formula	symmetry	system	functional	remark	result	observed
AgCoAl(100)	I4mm	8.7 Å thick film	GGA-PBEsol	-	surface energy 1.9 J/m2	-
BaCa₂PAs	P4mm	S_P center, 1 out of 6	GGA-PBE	-	lattice constant a 5.014 Å; lattice constant c 7.296 Å; mean distance from the doped site to its 5 nearest neighbours 2.849 Å; change in volume per atom -0.026 %	-
zinc-blende aluminum phosphide(110)	-	9.7 Å thick film	GGA-PBEsol	-	theoretical band gap 0.9 eV	bulk AlP (F-43m): band gap = 2.52 eV (0 K, indirect)
SnPtS₄	P2/m	S_Pt× center, -2.25% biaxial strain in the (001) plane ({10-10} of the parent hexagonal lattice), 24-atom supercell	HSE06@PBE	-	theoretical widest gap near the Fermi level 1.376 eV; theoretical gap between filled and empty levels 1.376 eV	-
GeSiO4	P21	(001) surface, 14.3 Å film	GGA-PBE	-	ionization potential 8.1 eV	-
HfTiNb2O8	Cm	-	r²SCAN	-	formation energy -3.1 eV/atom	-
AlSb (aluminum antimonide)	-	(110) surface plane, 15.4 Å thick film	LDA	-	electron affinity 4.5 eV	electron affinity = 3.65 eV (single crystal, (110) face, photoelectric threshold minus gap)
HfTaTiRuO8	P-1	-	r²SCAN	-	density 7.713 g/cm³; mean distance to the nearest neighbour 1.982 Å; lattice constant a 4.707 Å; lattice constant b 5.598 Å; lattice constant c 5.646 Å; mean distance from Ti to its 6 nearest neighbours 1.976 Å	-
CuAl₄	C2/m	-	EAM (force field)	-	volume 14 Å³/atom	-
Ti₃Ta₂Si₃	Ama2	-	GGA-PBE	-	density of states within about 0.4 eV of the Fermi level 0.771 states/eV per atom	-
ZrSiC₂	P3m1	As_C center (site 2 of 6), 1 out of 24	HSE06	-	theoretical widest gap near the Fermi level 1.187 eV; theoretical gap between filled and empty levels 0.000 eV; largest spin moment on one atom 0.063 μB	-
TiGe₃O₈	Immm	-	GGA-PBE	doubtful: the cell and its end members may not have kept one structure	energy of mixing from GeO2 and TiO2 in the P42/mnm structure 22.38 meV/atom	-
Mo3VS8	P-6m2	Br substituting for S (site 2 of 4), 4.17% Br	PBE+D3(BJ)	doubtful	density of states within about 0.4 eV of the Fermi level 0.166 states/eV per atom	-
InGaSb₂	P3m1	-	GGA-PBE	-	lowest optical phonon at the zone centre (negative if imaginary) 33.22 cm⁻¹	-
stannite Cu2ZnGeS4	I-42m	-	GGA-PBEsol	-	lattice constant a 5.257 Å; lattice constant c 10.54 Å	a = 5.342 Å (reported as stannite, Cu/Zn disorder likely, X-ray diffraction)
alpha-Ga₄GeO₈	-	Va_Ga× center (6-fold site), simulation box of 26 atoms	GGA-PBEsol	-	theoretical widest gap near the Fermi level 2.219 eV; theoretical gap between filled and empty levels 0.000 eV	-
LaIn₃(111)	Pm3̄m	13.9 Å thick film	vdW-DF-C09	-	density of states within about 0.2 eV of the Fermi level 0.541 states/eV per atom	-
CaGeSi	R3m	-	GGA-PBE	without LO-TO splitting	highest zone-center phonon 318 cm-1	-
Li₂NiIn	F4̄3m	In_Li× center (next to 4 In and 4 Li), simulation box of 32 atoms	GGA-PBE	-	density of states within about 0.4 eV of the Fermi level 0.422 states/eV per atom	-
SnGeSi(001)	C2/m	d_slab = 5.3 Å, hydrogen termination	GGA-PBE	-	electron affinity 3.4 eV	-
Pt2CuAl6	I4/mmm	(100) surface, 8.3 Å film	SevenNet-0 (machine-learned potential)	-	surface energy 1.1 J/m2	-
PdNiGeSi(110)	Pmm2	7.0 Å thick film	r²SCAN	-	work function 4.8 eV	-
Al4As3P	P-43m	-	LAK	-	hole mass (harmonic mean over directions) 0.306 m_e; highest zone-centre vibration of the computed cell 403.7 cm⁻¹; energy of mixing from AlAs and AlP in the F-43m structure 7.540 meV/atom	-
GaAl₂PAs₂(112̄0)	P3m1	7.9 Å thick film	r²SCAN	-	theoretical band gap 1.4 eV	-
Cd3ZnS2Te2	Cmm2	-	GGA-PBEsol	-	volume 28 Å³/atom	-
SnGeSi₂O₈	P3	-	LDA	doubtful: it includes the strain energy of another functional's geometry	formation energy -2.3 eV/atom	-
CoNiSi₄	R3̄m	-	GGA-PBEsol	doubtful	density of states within about 0.2 eV of the Fermi level 0.190 states/eV per atom	-
Al₄BSb₅(100)	Imm2	4.2 Å thick film	GGA-PBEsol	-	ionization potential 5.2 eV	-
Sn4S7Te	R3m	In substituting for Sn (next to 6 S), 1 in 8	revPBE+D3(BJ)	doubtful: it includes the strain energy of another functional's geometry	substitution energy 0.2 eV	-
Cd₂ZnSeTe₂	P3m1	-	GGA-PBEsol	-	lattice constant a 4.393 Å; lattice constant c 10.80 Å; density 5.745 g/cm³; mean distance to the nearest neighbour 2.639 Å; shortest distance between two atoms 2.625 Å	-
Cu₂ZrPd	P4/mmm	-	GGA-PBEsol	-	density 9.144 g/cm³; mean distance to the nearest neighbour 2.682 Å; mean distance from Zr to its 8 nearest neighbours 2.682 Å; mean distance from Pd to its 8 nearest neighbours 2.682 Å	-
TaWS3Se	-	Br substituting for Se in a sheet, 25% Br	r²SCAN	doubtful	work function 5.5 eV	-